Calculated properties

According to DFT (LDA), the neutral Al vacancy in MoAl12 (Im-3, #204) (Mo-rich environment, 26 atoms per supercell) (remark: doubtful: it includes the strain energy of another functional's geometry) has an energy of formation of 1.74 eV.
In experiments on ZrO2 (tetragonal, P42/nmc), the mean surface energy is 0.9 J/m² (powder, nanostructure, surface enthalpy, nanocrystalline, area from XRD crystallite size, oxide melt solution calorimetry). At the DFT-PBE level, a (1 0 0)-oriented t-zirconium oxide surface (5.4 Å thick layer) (remark: doubtful: it includes the strain energy of another functional's geometry) shows a surface energy per unit area of 1.53 J/m².
At the PBE+D3(BJ) level, a Cl substitutional on S in Al2SeS (P-6m2, #187) (on 1 of 18 sublattice sites) (remark: doubtful) shows a net magnetic moment of the simulation cell (spin only) of 0.500 Bohr magnetons and a largest atomic spin magnetic moment of 0.006 Bohr magnetons.
According to DFT-PBEsol, a (0 0 1)-oriented FeB-type titanium monosilicide surface (Pnma, #62) (7.5 Å thick layer) has a workfunction of 4.12 eV.